Computed values

SnSe<sub>2</sub> (#227) / r2SCAN+rVV10 / ρ: 5.77 g/cm³ / energy relative to competing phases: 6 meV atom⁻¹ / atomisation energy per atom: 3.39 eV per atom [experimental value: SnSe2 (P-3m1): cohesive energy = 3.03 eV per atom (heats of formation); SnSe2 (trigonal, P-3m1): density = 6.01 g/cm³]